Computed values

CrSb2 (Pnnm)
functional: DFT-r2SCAN
remark: not the ground state; doubtful: it includes the strain energy of another functional's geometry
formation enthalpy: -0.05 eV atom⁻¹

ZnCd2MgS4(010) (Cm), 4.0 Å film
functional: PET-OMAD-S+D3(BJ) (machine-learned potential)
surface energy: 0.60 J/m²

Cd4S2SeTe (R3m)
functional: DFT-PBEsol
calculated energy separation between the highest filled and lowest empty states: 0.000 eV

NbTaNa2O6(11-20) (R-3), 11.0 Å film
functional: DFT-PBEsol
conduction band minimum below the vacuum level: 3.73 eV

Ni
functional: DFT-r2SCAN
near-Fermi-level density of states (DOS, window half-width ≈ 0.2 eV): 1.272 states/eV per atom
mean carrier speed at the Fermi energy: 3.440 10⁵ m/s
electron spin polarization in an energy window around E_F: -77.51 %
largest local magnetic moment (spin contribution): 0.736 Bohr magnetons
measured: ordered moment 0.6 μB (fcc, for Ni, 0 K, neutron diffraction)

TaSiC2 (P3m1)
functional: DFT-PBE
elastic stiffness constant C13: 110.0 GPa
elastic stiffness constant C33: 375.9 GPa
elastic stiffness constant C44: 70.33 GPa

GeSiN2O(100) (P21), 19.2 Å film
functional: PBE+D3(BJ)
remark: doubtful: it includes the strain energy of another functional's geometry
surface energy: 1.88 J/m²

CsCl-type CsH(110) (Pm-3m), 21.8 Å film
functional: DFT-PBE
surface energy: 0.15 J/m²

Sn3ZrSe8 (P-3m1), atomically thin sheet, 2 layers
functional: DFT-HSE06
IP: 6.61 eV

SnGe (Pmma)
functional: MACE-MPA-0 (machine-learned potential)
atomic volume: 29.3 Å³ per atom

TiSn3S7Se (Cm)
functional: PET-OMat-S+D3(BJ) (machine-learned potential)
Hill shear modulus: 22.10 GPa
polycrystalline Young's modulus (Hill): 55.57 GPa
Poisson's ratio (Voigt–Reuss–Hill average): 0.257

HfTi2N3 (I4/mmm), Zr substituting for Hf, 1 in 5
functional: revPBE
near-Fermi-level density of states (DOS, window half-width ≈ 0.4 eV): 0.387 states/eV per atom

ZnCu (R-3m)
functional: WC
near-Fermi-level density of states (DOS, window half-width ≈ 0.2 eV): 0.269 states/eV per atom
mean carrier speed at the Fermi energy: 11.67 10⁵ m/s

Al3InC3 (P-6m2), substitutional Pb impurity at the In site, 1 in 4
functional: DFT-PBEsol
near-Fermi-level density of states (DOS, window half-width ≈ 0.4 eV): 0.278 states/eV per atom

ferroelectric LiTaO3 (R3c), (11-20) surface, 10.3 Å film
functional: DFT-PBE
conduction band minimum below the vacuum level: 3.33 eV

SnScSbTe4, neutral Te vacancy (next to 3 Sb) in a sheet, 28-atom cell
functional: DFT-HSE06
remark: doubtful
electron work function: 4.24 eV